Computed values

Task: estimate the r²SCAN result for high-temperature La₂WO₆.
Answer: average frequency weighted by the La partial VDOS 134 1/cm, average frequency weighted by the W partial VDOS 191 1/cm and average frequency weighted by the O partial VDOS 415 1/cm

Q: What does r²SCAN+rVV10 give for SrBi₃ (Pm3̄m, cubic)?
A: The average frequency weighted by the Sr partial VDOS is 96 1/cm and the average frequency weighted by the Bi partial VDOS is 52 1/cm.

Q: What does r²SCAN give for SmB₃O₆ (C2/c, monoclinic)?
A: The average frequency weighted by the Sm partial VDOS is 137 1/cm, the average frequency weighted by the B partial VDOS is 886 1/cm and the average frequency weighted by the O partial VDOS is 544 1/cm.

Q: What does r²SCAN give for 4H-BaRuO₃ (P6₃/mmc, hexagonal)?
A: The average phonon frequency is 295 1/cm, the Debye characteristic temperature from the first moment of the phonon spectrum is 565 K, the max. phononic bandgap width is 56 1/cm, the zero-point vibrational energy is 54.8 meV/atom and the specific heat capacity at constant volume c_V (T = 298 K) is 0.358 J g⁻¹ K⁻¹.

Task: estimate the r²SCAN result for BaWO₄ (I4₁/amd, tetragonal).
Answer: average frequency weighted by the Ba partial VDOS 104 1/cm, average frequency weighted by the W partial VDOS 193 1/cm and average frequency weighted by the O partial VDOS 427 1/cm

Q: What does r²SCAN+rVV10 give for In₂Se₃ (R3̄c, rhombohedral)?
A: The average phonon frequency is 127 1/cm, the Debye characteristic temperature from the first moment of the phonon spectrum is 244 K, the max. phononic bandgap width is 0 1/cm, the zero-point vibrational energy is 23.7 meV/atom and the specific heat capacity at constant volume c_V (T = 298 K) is 0.258 J g⁻¹ K⁻¹.

Task: estimate the r²SCAN+rVV10 result for 1T-HfTe2 (P-3m1).
Answer: average phonon frequency 105 1/cm, Debye characteristic temperature from the first moment of the phonon spectrum 201 K, max. phononic bandgap width 0 1/cm, zero-point vibrational energy 19.5 meV/atom and specific heat capacity at constant volume c_V (T = 298 K) 0.168 J g⁻¹ K⁻¹

Task: estimate the r²SCAN+rVV10 result for BiAs2S4 (P1).
Answer: average frequency weighted by the Bi partial VDOS 71 1/cm, average frequency weighted by the As partial VDOS 157 1/cm and average frequency weighted by the S partial VDOS 216 1/cm